RPBE + transition-state theory with r2SCAN vibrations gives Al6Re (space group Cmcm) (0.2 at.% excess Re) (remark: the same calculation in r2SCAN missed its lab check on diffusion in compounds; a lower path may exist) a diffusion activation energy Q of Re along [100] for net transport, not tracer diffusion, at 300 °C of 2.32 eV, a log₁₀ of the a-axis Re diffusivity for net mass transport (not the tracer diffusivity) in cm²/s at 100 °C of -33.9, a log₁₀ of the a-axis Re diffusivity for net mass transport (not the tracer diffusivity) in cm²/s at 300 °C of -23.0 and a log₁₀ of the a-axis Re diffusivity for net mass transport (not the tracer diffusivity) in cm²/s at 400 °C of -19.9.